Simulation summary

According to r2SCAN+D4+SOC, a (0 0 1) slab of monoclinic CuIn2Sb2 (copper indium antimonide) [P2_1/c] (film thickness 5.6 Å) has a calculated band-gap energy of 0.00 eV.

According to GGA-PBEsol, a (0 0 1) slab of cubic NpAs (neptunium arsenide) [Fm-3m] (film thickness 11.4 Å) has a calculated band-gap energy of 0.00 eV.

At the r²SCAN level, the (100) surface of LuBiO3 [Pnma] (9.1 Å film) shows a calculated band-gap energy of 2.52 eV.

According to r²SCAN, a (10-11) slab of rhombohedral Pt4Ag intermetallic [R-3m] (film thickness 4.8 Å) has a calculated band-gap energy of 0.00 eV.

At the GGA-PBEsol level, Ti3Si [Pm-3n] shows a calculated band-gap energy of 0.00 eV.

According to v2-sregTM, tetragonal TmZnSn2 intermetallic [P4/nmm] has a calculated band-gap energy of 0.00 eV.

At the HSE level, a (0 0 1) slab of orthorhombic FeZn2 intermetallic [Cmcm] (film thickness 8.4 Å) shows a calculated band-gap energy of 0.00 eV.

According to r²SCAN, In3Al3GaP2As5 [Cm] has a calculated band-gap energy of 1.41 eV.

According to r²SCAN, Mg2Sc2RhAg3 [I4/mmm] has a calculated band-gap energy of 0.00 eV.

At the HSE level, Cu2ZnO4 [Fd-3m] shows a calculated band-gap energy of 1.47 eV.

According to r²SCAN, the (11-20) surface of V2CoNi2Si4 [P3m1] (3.8 Å film) has a calculated band-gap energy of 0.00 eV.

At the r²SCAN level, a sheet of NbWSSe3 [Pmn21] (3 layers) shows a calculated band-gap energy of 0.00 eV.